Co2NbSn (Fm-3m) | r²SCAN | mean on site force constant (Co) 121 N/m | mean on site force constant (Nb) 173 N/m | mean on site force constant (Sn) 187 N/m
monoclinic TiSn9O20 (C2/m) | r²SCAN | mean on site force constant (Ti) 280 N/m | mean on site force constant (Sn) 418 N/m | mean on site force constant (O) 237 N/m
triclinic Ca2Co3O8 (P-1) | r2SCAN+U | mean on site force constant (Ca) 146 N/m | mean on site force constant (Co) 522 N/m | mean on site force constant (O) 237 N/m
orthorhombic In2Ga3As3S3 (Pmm2) | r2SCAN+rVV10 | mean on site force constant (In) 154 N/m | mean on site force constant (Ga) 164 N/m | mean on site force constant (As) 187 N/m | mean on site force constant (S) 127 N/m
SrMn2(P2O7)2 (P-1) | r2SCAN+U | mean on site force constant (Sr) 97 N/m | mean on site force constant (Mn) 346 N/m | mean on site force constant (P) 997 N/m | mean on site force constant (O) 363 N/m
WC-type MoN (P-6m2) | r²SCAN | mean on site force constant (Mo) 268 N/m | mean on site force constant (N) 167 N/m
orthorhombic Cs2Pt3Se4 (Fmmm) | r2SCAN+rVV10 | mean on site force constant (Cs) 26 N/m | mean on site force constant (Pt) 191 N/m | mean on site force constant (Se) 145 N/m
monoclinic Sn2O(C4O4)·H2O (C2/m) | r2SCAN+rVV10 | mean on site force constant (Sn) 151 N/m | mean on site force constant (H) 229 N/m | mean on site force constant (C) 776 N/m | mean on site force constant (O) 370 N/m
tetragonal NiScTeO6 (P42nm) | r2SCAN+U | mean on site force constant (Ni) 304 N/m | mean on site force constant (Sc) 246 N/m | mean on site force constant (Te) 635 N/m | mean on site force constant (O) 227 N/m
orthorhombic AgMg2F5 (Cmcm) | r²SCAN | mean on site force constant (Ag) 68 N/m | mean on site force constant (Mg) 189 N/m | mean on site force constant (F) 112 N/m
monoclinic Rb2In2As2O (C2/m) | r2SCAN+rVV10 | mean on site force constant (Rb) 32 N/m | mean on site force constant (In) 156 N/m | mean on site force constant (As) 105 N/m | mean on site force constant (O) 123 N/m
orthorhombic thorium diselenide (Pnma) | r2SCAN+rVV10 | mean on site force constant (Th) 138 N/m | mean on site force constant (Se) 103 N/m
monoclinic Zn2GeF8 (C2/m) | r²SCAN | mean on site force constant (Zn) 160 N/m | mean on site force constant (Ge) 585 N/m | mean on site force constant (F) 149 N/m
LaMnSbO (P4/nmm) | r²SCAN | mean on site force constant (La) 153 N/m | mean on site force constant (Mn) 95 N/m | mean on site force constant (Sb) 114 N/m | mean on site force constant (O) 115 N/m
orthorhombic Ta2Sb2S7 (Imm2) | r2SCAN+rVV10 | mean on site force constant (Ta) 266 N/m | mean on site force constant (Sb) 132 N/m | mean on site force constant (S) 154 N/m
L12 Pt3In | r²SCAN | mean on site force constant (Pt) 144 N/m | mean on site force constant (In) 139 N/m
Ba3MnS5 (I4/mcm) | r2SCAN+rVV10 | mean on site force constant (Ba) 66 N/m | mean on site force constant (Mn) 272 N/m | mean on site force constant (S) 93 N/m
hexagonal yttrium hydroxide (P63/m) | r²SCAN | mean on site force constant (Y) 233 N/m | mean on site force constant (O) 374 N/m | mean on site force constant (H) 286 N/m
ZnMoO4 (P2/c) | r²SCAN | mean on site force constant (Zn) 123 N/m | mean on site force constant (Mo) 692 N/m | mean on site force constant (O) 241 N/m
SrCa8As6 (R-3) | r2SCAN+rVV10 | mean on site force constant (Sr) 65 N/m | mean on site force constant (Ca) 77 N/m | mean on site force constant (As) 89 N/m
tetragonal La3Ni2B2N3 (I4/mmm) | r²SCAN | mean on site force constant (La) 149 N/m | mean on site force constant (Ni) 138 N/m | mean on site force constant (B) 216 N/m | mean on site force constant (N) 160 N/m
Ag2Cr2GeS6 (C2/m) | r²SCAN | mean on site force constant (Ag) 79 N/m | mean on site force constant (Cr) 202 N/m | mean on site force constant (Ge) 162 N/m | mean on site force constant (S) 156 N/m
orthorhombic Li2(OH)I (Pnma) | r²SCAN | mean on site force constant (Li) 64 N/m | mean on site force constant (O) 359 N/m | mean on site force constant (H) 274 N/m | mean on site force constant (I) 36 N/m
BaYAgTe2S (Cmcm) | r2SCAN+rVV10 | mean on site force constant (Ag) 57 N/m | mean on site force constant (Ba) 60 N/m | mean on site force constant (Y) 91 N/m | mean on site force constant (Te) 88 N/m | mean on site force constant (S) 87 N/m
tetragonal Sr2CuTe2F2 (P-4m2) | r²SCAN | mean on site force constant (Sr) 88 N/m | mean on site force constant (Cu) 74 N/m | mean on site force constant (Te) 85 N/m | mean on site force constant (F) 69 N/m
hexagonal KZnP (P63/mmc) | r²SCAN | mean on site force constant (K) 33 N/m | mean on site force constant (Zn) 111 N/m | mean on site force constant (P) 132 N/m
β-K2Te2 (P63/mmc) | r2SCAN+rVV10 | mean on site force constant (K) 28 N/m | mean on site force constant (Te) 61 N/m
BeAl2O4 (Pnma) | r²SCAN | mean on site force constant (Be) 294 N/m | mean on site force constant (Al) 344 N/m | mean on site force constant (O) 314 N/m
monoclinic titanium trisulfide (P21/m) | r2SCAN+rVV10 | mean on site force constant (Ti) 216 N/m | mean on site force constant (S) 158 N/m
monoclinic La2MgRhO6 (P21/c) | r²SCAN | mean on site force constant (La) 152 N/m | mean on site force constant (Mg) 179 N/m | mean on site force constant (Rh) 558 N/m | mean on site force constant (O) 165 N/m
triclinic BiTiNbO6 (P1) | r²SCAN | mean on site force constant (Bi) 167 N/m | mean on site force constant (Ti) 361 N/m | mean on site force constant (Nb) 519 N/m | mean on site force constant (O) 199 N/m
orthorhombic manganese uranate (Imma) | r2SCAN+U | mean on site force constant (Mn) 124 N/m | mean on site force constant (U) 610 N/m | mean on site force constant (O) 159 N/m